{"formula": "first intermediate in the aqueous cleavage of the Ti-N bond of Ti(NH2)3-NHTi(NH2)3 (a cluster model of a nitrogen-rich nitride of Ti) by H2O2 (keeping its O-O bond)", "case": "3 further explicit waters, etchant at 1 mol/L, a path on which the metal first binds the new group; at this point: with the bond whole and a new group other than water on the metal", "xc": "ωB97M-V/SMD//B3LYP-D4", "Ti–N(leaving group) Wiberg bond index": 0.43, "IAO atomic charge at the Ti centre [e]": 1.28, "IAO-derived partial atomic charge on the N being displaced [e]": -0.92}
{"formula": "intermediate in the aqueous cleavage of the Ti-N bond of Ti(OH)3-NH2 (a cluster model of the oxidised surface of a nitride of Ti) by HF with H3O⁺", "case": "3 further explicit waters, etchant at 1 mol/L, its parts already together, a path on which the metal first binds the new group; at this point: with the bond whole and a new group other than water on the metal", "xc": "ωB97M-V/SMD//B3LYP-D4", "Ti–N(leaving group) Wiberg bond index": 0.39, "IAO atomic charge at the Ti centre [e]": 1.43, "IAO-derived partial atomic charge on the N being displaced [e]": -0.79, "bond order (Wiberg) of the new Ti–F linkage": 0.68}
{"formula": "first intermediate in the aqueous cleavage of the Ti-N bond of Ti(OH)3-NHTi(OH)3 (a cluster model of the oxidised surface of a nitride of Ti) by NH2OH (by its O)", "case": "3 further explicit waters, etchant at 1 mol/L, a path on which the metal first binds the new group; at this point: with the bond whole and a new group other than water on the metal", "xc": "ωB97M-V/SMD//B3LYP-D4", "Ti–N(leaving group) Wiberg bond index": 0.47, "IAO atomic charge at the Ti centre [e]": 1.40, "IAO-derived partial atomic charge on the N being displaced [e]": -0.96}
{"formula": "first transition state in the aqueous cleavage of the Ti-N bond of Ti(OH)3-NHTi(OH)3 (a cluster model of the oxidised surface of a nitride of Ti) by HCl", "case": "3 further explicit waters, etchant at 1 mol/L, its parts already together, a path on which the metal first binds the new group; at this point: Ti-Cl forms", "xc": "ωB97M-V/SMD//B3LYP-D4", "Ti–N(leaving group) Wiberg bond index": 0.49, "IAO atomic charge at the Ti centre [e]": 1.46, "IAO-derived partial atomic charge on the N being displaced [e]": -0.91, "Wiberg bond order (WBO) of the forming titanium–chlorine bond": 0.19}
{"formula": "second transition state in the aqueous cleavage of the Ti-N bond of Ti(OH)3-NHTi(OH)3 (a cluster model of the oxidised surface of a nitride of Ti) by Cl⁻", "case": "3 further explicit waters, etchant at 1 mol/L, a path on which the metal first binds the new group; at this point: 2 H transfers", "xc": "ωB97M-V/SMD//B3LYP-D4", "Ti–N(leaving group) Wiberg bond index": 0.43, "IAO atomic charge at the Ti centre [e]": 1.41, "IAO-derived partial atomic charge on the N being displaced [e]": -0.99}
{"formula": "second transition state in the aqueous cleavage of the Ti-N bond of Ti(OH)3-NHTi(OH)3 (a cluster model of the oxidised surface of a nitride of Ti) by H2SO4", "case": "3 further explicit waters, etchant at 1 mol/L, its parts already together, a path on which the metal first binds the new group; at this point: Ti-O forms", "xc": "ωB97M-V/SMD//B3LYP-D4", "Ti–N(leaving group) Wiberg bond index": 0.54, "IAO atomic charge at the Ti centre [e]": 1.49, "IAO-derived partial atomic charge on the N being displaced [e]": -0.92, "Wiberg bond order (WBO) of the forming titanium–oxygen bond": 0.09}
{"formula": "third transition state in the aqueous cleavage of the Ti-N bond of Ti(OOH)(OH)2-NHTi(OH)3 (a cluster model of titanium nitride in peroxide) by HO2⁻ (keeping its O-O bond)", "case": "3 further explicit waters, etchant at 1 mol/L, a path on which the metal first binds the new group; at this point: Ti-O forms and H transfer", "xc": "ωB97M-V/SMD//B3LYP-D4", "Ti–N(leaving group) Wiberg bond index": 0.52, "IAO atomic charge at the Ti centre [e]": 1.38, "IAO-derived partial atomic charge on the N being displaced [e]": -0.96, "Wiberg bond order (WBO) of the forming titanium–oxygen bond": 0.43}
{"formula": "the third intermediate in the aqueous cleavage of the Ti-N bond of Ti(OH)3-NHTi(OH)3 (a cluster model of the oxidised surface of a nitride of Ti) by H2O2 (keeping its O-O bond)", "case": "3 further explicit waters, etchant at 1 mol/L, a path on which the metal first binds the new group; at this point: with the bond whole and a new group other than water on the metal", "xc": "ωB97M-V/SMD//B3LYP-D4", "Ti–N(leaving group) Wiberg bond index": 0.45, "IAO atomic charge at the Ti centre [e]": 1.42, "IAO-derived partial atomic charge on the N being displaced [e]": -0.92}
{"formula": "first transition state in the aqueous cleavage of the Ti-N bond of Ti(NH2)3-NHTi(NH2)3 (a cluster model of a nitrogen-rich nitride of Ti) by H3PO4", "case": "3 further explicit waters, etchant at 1 mol/L, a path on which the metal first binds the new group; at this point: Ti-O forms", "xc": "ωB97M-V/SMD//B3LYP-D4", "Ti–N(leaving group) Wiberg bond index": 0.60, "IAO atomic charge at the Ti centre [e]": 1.40, "IAO-derived partial atomic charge on the N being displaced [e]": -0.95}
{"formula": "the second transition state in the aqueous cleavage of the Ti-N bond of Ti(OH)3-NHTi(OH)3 (a cluster model of the oxidised surface of a nitride of Ti) by HF with H3O⁺", "case": "3 further explicit waters, etchant at 1 mol/L, its parts already together, a path on which the metal first binds the new group; at this point: Ti-N breaks", "xc": "ωB97M-V/SMD//B3LYP-D4", "Ti–N(leaving group) Wiberg bond index": 0.07, "IAO atomic charge at the Ti centre [e]": 1.56, "IAO-derived partial atomic charge on the N being displaced [e]": -0.85}
{"formula": "third transition state in the aqueous cleavage of the Ti-N bond of Ti(OH)3-NHTi(OH)3 (a cluster model of the oxidised surface of a nitride of Ti) by Cl⁻", "case": "3 further explicit waters, etchant at 1 mol/L, a path on which the metal first binds the new group; at this point: Ti-N breaks", "xc": "ωB97M-V/SMD//B3LYP-D4", "Ti–N(leaving group) Wiberg bond index": 0.07, "IAO atomic charge at the Ti centre [e]": 1.33, "IAO-derived partial atomic charge on the N being displaced [e]": -0.92}
{"formula": "first transition state in the aqueous cleavage of the Ti-N bond of Ti(OH)3-NHTi(OH)3 (a cluster model of the oxidised surface of a nitride of Ti) by H2SO4", "case": "3 further explicit waters, etchant at 1 mol/L, its parts already together, a path on which the metal first binds the new group; at this point: Ti-O forms", "xc": "ωB97M-V/SMD//B3LYP-D4", "Ti–N(leaving group) Wiberg bond index": 0.49, "IAO atomic charge at the Ti centre [e]": 1.48, "IAO-derived partial atomic charge on the N being displaced [e]": -0.91, "Wiberg bond order (WBO) of the forming titanium–oxygen bond": 0.11}